{"compound": "Hf3Nb3Al2C4", "space_group": "P3m1", "system": "at 6 GPa", "method": "r²SCAN", "change in volume [%]": -2.973}
{"compound": "Cu3PSb", "space_group": "P-6m2, hexagonal", "system": "at a pressure of 5 GPa", "method": "PBEsol", "change in volume [%]": -5.029}
{"compound": "Li7AuO4", "space_group": "R-3m, rhombohedral", "system": "at a pressure of 16 GPa", "method": "PBE", "change in volume [%]": -18.73}
{"compound": "SnCdO2", "space_group": "P4mm, tetragonal", "system": "at a pressure of 3 GPa", "method": "r2SCAN+D3(BJ)", "change in volume [%]": -6.798}